Computed values

tantalum substituting for Cu at the (211) twin boundary in θ-CuAl2, 1.36 solute atoms/nm² by r2SCAN + Landauer transport (remark: this method missed its lab check on pure metals' clean boundaries; may include another fault beside the boundary; a lower, rearranged form isn't counted; may not be converged) => added area-specific resistance vs. the undoped boundary 0.174 fΩ m², ASR (area-specific resistance) 1.09 fΩ m², mean electron reflection probability 50.9 %, conductance per area from the Landauer formula 0.4676 ×10¹⁵ S/m²
substitutional W on the Al sublattice at the Σ11 (113)[1-10] symmetric tilt boundary in L12 Al3Sc, 1.81 solute atoms/nm² by r2SCAN + Landauer transport (remark: this method missed its lab check on pure metals' clean boundaries; may not be converged) => added area-specific resistance vs. the undoped boundary -0.13 fΩ m², ASR (area-specific resistance) 1.60 fΩ m², mean electron reflection probability 47.9 %, conductance per area from the Landauer formula 0.2985 ×10¹⁵ S/m²
Co_Ni at the Σ5(210)[001] STGB in NiAl (CsCl structure), 1.36 solute atoms/nm² by r2SCAN + Landauer transport (remark: this method missed its lab check on pure metals' clean boundaries; the solute hardly binds there; the solute's site lies off the boundary plane; what a magnetic solute adds depends strongly on the functional; the functionals differ on the solute's moment; may not be converged) => added area-specific resistance vs. the undoped boundary 0.083 fΩ m², ASR (area-specific resistance) 0.900 fΩ m², mean electron reflection probability 47.8 %, conductance per area from the Landauer formula 0.5311 ×10¹⁵ S/m²
P at the Σ7(321)[-111] symmetric tilt GB in fcc Ir, occupying Ir lattice sites, 1.21 solutes per nm² by r2SCAN + Landauer transport (remark: this method missed its lab check on pure metals' clean boundaries; may not be converged) => added area-specific resistance vs. the undoped boundary 0.015 fΩ m², ASR (area-specific resistance) 0.770 fΩ m², mean electron reflection probability 60.7 %, conductance per area from the Landauer formula 0.7877 ×10¹⁵ S/m²
C in bcc W (at the Σ3 (110) twist GB), solute in interstitial positions, 1.17 per nm² of boundary area by PBEsol+SOC + Landauer transport (remark: the same calculation in r2SCAN missed its lab check on pure metals' clean boundaries; the functionals differ widely on the added resistance; may not be converged) => added area-specific resistance vs. the undoped boundary -0.16 fΩ m², ASR (area-specific resistance) 1.49 fΩ m², mean electron reflection probability 52.7 %, conductance per area from the Landauer formula 0.3543 ×10¹⁵ S/m²
Mg in bcc Mo (at the Σ3 (110) twist GB), occupying Mo lattice sites, 2.37 solutes per nm² by LAK + Landauer transport (remark: the same calculation in r2SCAN missed its lab check on pure metals' clean boundaries; the solute hardly binds there; the solute's site lies off the boundary plane; may not be converged) => added area-specific resistance vs. the undoped boundary 0.207 fΩ m², ASR (area-specific resistance) 0.999 fΩ m², mean electron reflection probability 52.6 %, conductance per area from the Landauer formula 0.5267 ×10¹⁵ S/m²
Ni at the Σ11 STGB (boundary plane (332), tilt axis [1-10]) in fcc Cu, occupying Cu lattice sites, 0.83 solutes per nm² by PBEsol + Landauer transport (remark: the same calculation in r2SCAN missed its lab check on pure metals' clean boundaries; the solute hardly binds there; the solute's site lies off the boundary plane; may not be converged) => added area-specific resistance vs. the undoped boundary 0.013 fΩ m², ASR (area-specific resistance) 0.195 fΩ m², mean electron reflection probability 18.0 %, conductance per area from the Landauer formula 0.9210 ×10¹⁵ S/m²
Ti_Co at the Σ3 (112)[1-10] STGB in fluorite-type CoSi2, 0.96 solute atoms/nm² by r2SCAN + Landauer transport (remark: this method missed its lab check on pure metals' clean boundaries; may not be converged) => added area-specific resistance vs. the undoped boundary 0.070 fΩ m², ASR (area-specific resistance) 1.78 fΩ m², mean electron reflection probability 59.1 %, conductance per area from the Landauer formula 0.3319 ×10¹⁵ S/m²
Mg at the Σ11 STGB (boundary plane (113), tilt axis [1-10]) in fcc Al, occupying Al lattice sites, 7.56 solutes per nm² by PBEsol + Landauer transport (remark: the same calculation in r2SCAN missed its lab check on pure metals' clean boundaries; may not be converged) => added area-specific resistance vs. the undoped boundary 0.164 fΩ m², ASR (area-specific resistance) 0.454 fΩ m², mean electron reflection probability 40.7 %, conductance per area from the Landauer formula 0.8980 ×10¹⁵ S/m²
magnesium at the Σ5 [001](310) symmetrical tilt grain boundary in fcc rhodium, occupying Rh lattice sites, 4.38 solutes per nm² by r2SCAN + Landauer transport (remark: this method missed its lab check on pure metals' clean boundaries; the solute changed the boundary's structure; may not be converged) => added area-specific resistance vs. the undoped boundary 0.023 fΩ m², ASR (area-specific resistance) 0.547 fΩ m², mean electron reflection probability 56.4 %, conductance per area from the Landauer formula 1.031 ×10¹⁵ S/m²